Computed values

formula & space group & system & measured & functional & remark & result \\
\hline
Ta2TiCo9 & P-3m1 & +1.5% biaxial strain in the (0001) plane & - & PET-MAD-S 1.6 (machine-learned potential) & - & frequency of the lowest Γ-point optical mode (negative values denote imaginary frequencies) 105.9 1/cm \\
Hf3C & #71 & - & - & r2SCAN meta-GGA & - & frequency of the lowest Γ-point optical mode (negative values denote imaginary frequencies) 110.1 1/cm \\
SrAl2Po4 & #97 & - & - & AK13 & - & conduction-band effective mass 0.33 mₑ \\
SrLa2S2F4 & #139 & (001) plane strained biaxially by +1%, remaining dimensions unchanged & - & AM05 & - & computed bandgap energy 1.77 eV \\
Sc3ZnAl3Ge2 & P-62m & - & - & PET-OMAD-S (machine-learned potential) & - & frequency of the lowest Γ-point optical mode (negative values denote imaginary frequencies) 99.11 1/cm \\
AgSbTe & #15 & - & - & vdW-DF3-opt1 & doubtful: it includes the strain energy of another functional's geometry & formation enthalpy 0.02 eV atom⁻¹ \\
CaMg2Sb2 & P-3m1 & - & - & WC & - & computed bandgap energy 0.71 eV \\
BiInO3 & Pna21 & - & - & AM05 & - & computed lowest direct band-gap energy E_dir 3.106 eV \\
GaSiO3 & P-31m & - & - & MACE-MPA-0+D3(BJ) (machine-learned potential) & without LO-TO splitting & highest Γ-point phonon frequency 774 1/cm \\
HfZrN2 & #141 & - & - & HSE06 hybrid DFT & - & density of electronic states g(E) within roughly 0.2 eV on either side of the Fermi level 0.262 states/eV per atom \\
Mn3Si & #225 & -3.6% uniaxial deformation along [001], cell otherwise fixed & - & AM05+SOC & - & net magnetic moment μ 0.31 μB per atom \\
Cu2InGaSe4 & #82 & - & - & DFT (PBEsol) & - & one-third of the trace of the high-frequency dielectric tensor 8.098; direction-averaged n(0) 2.846 \\
MgO & - & -1% uniaxial strain parallel to [001] & unstrained MgO (rock-salt, Fm-3m): band gap 7.8 eV (approximate) & GW (G0W0@HSE06) & - & computed lowest direct band-gap energy E_dir 8.241 eV \\
SrCaNI & #164 & - & - & vdW-DF-cx & - & formation enthalpy -1.69 eV atom⁻¹ \\
Y2Hf2O7 & #12 & - & - & DFT (PBEsol) & without LO-TO splitting & highest Γ-point phonon frequency 848 1/cm \\
r-BN & #160 & under 3 GPa & BN (hexagonal (α-BN), P63/mmc) at ambient pressure: thermal conductivity 2.9 W/(m K) (along c) & rev-vdW-DF2 & doubtful & κph ∥ c at 300 K 18.84 W/(m·K) \\
Mg4Pd6SbAs & #12 & - & - & r2SCAN+SOC & - & density of electronic states g(E) within roughly 0.4 eV on either side of the Fermi level 0.332 states/eV per atom \\
AgZn5 & P-62m & - & - & DFT (PBEsol) & - & compression modulus 103 GPa \\
K2NaTa3O9 & #164 & - & - & r2SCAN+D3(BJ)-ATM & without LO-TO splitting & highest Γ-point phonon frequency 935 1/cm \\
AgICl6 & Fm-3m & - & - & SCAN0 & - & computed bandgap energy 1.26 eV \\
Cd2SSe & #25 & - & - & DFT (PBEsol) & without LO-TO splitting & highest Γ-point phonon frequency 275 1/cm \\
Y3Ir2Cu & P4/mmm & - & - & r2SCAN meta-GGA & - & crystal density 9.759 g/cm³; nearest-neighbor distance averaged over all atoms 2.957 angstrom; lattice parameter along the a axis 3.397 angstrom; c-axis length 10.54 angstrom; average nearest-neighbor distance at the 14-coordinate Cu site 3.195 angstrom \\
TaZr2SiC4 & P3m1 & at 4.5 GPa & - & r2SCAN meta-GGA & - & lattice parameter along the a axis 3.472 angstrom; c-axis length 10.68 angstrom; crystal density 6.546 g/cm³; nearest-neighbor distance averaged over all atoms 2.001 angstrom; average nearest-neighbor distance at the 4-coordinate Zr site 2.154 angstrom \\
Ca6InGaO2 & #225 & - & - & r2SCAN+SOC & - & density of electronic states g(E) within roughly 0.2 eV on either side of the Fermi level 0.658 states/eV per atom \\
NaRb2TlF6 & R-3 & - & - & r2SCAN meta-GGA & doubtful & hole effective mass mh* harmonically averaged over directions 6.951 mₑ \\
CoSiO3 & Pmma & - & - & TASK & - & maximum site-projected spin moment 2.724 μB \\
Sr2CoAuP2 & #187 & - & - & HISS & doubtful: the run may have ended in a false, metastable or unconverged electronic or spin state & computed bandgap energy 0.23 eV \\
Ag3VTe4 & P-43m & +2% biaxial strain in the (110) plane, other dimensions held & - & HISS & without LO-TO splitting & highest Γ-point phonon frequency 278 1/cm \\
RbCd2BO3Br2 & #155 & fixed RbZn2BO3Br2 cell & - & r2SCAN meta-GGA & without LO-TO splitting & highest Γ-point phonon frequency 1320 1/cm \\
K2ScSbS4 & #10 & - & - & r2SCAN meta-GGA & - & hole effective mass mh* harmonically averaged over directions 0.631 mₑ; highest zone-center phonon frequency of the computed cell 292.4 1/cm \\
Ag2Al & #11 & - & Ag2Al (Mg type (hP2), P63/mmc): density 8.12 g/cm³ & DFT (PBEsol) & - & lattice parameter along the a axis 4.733 angstrom; unit-cell parameter b 3.013 angstrom; c-axis length 7.136 angstrom; crystal density 8.281 g/cm³; nearest-neighbor distance averaged over all atoms 2.700 angstrom; angle between the a and c axes of the conventional cell 107.0 deg \\
GeSiC2 & R3m & -0.5% uniaxial strain along [0001] & - & PET-OMAD-S (machine-learned potential) & - & cell volume per atom 11.4 Å³/atom \\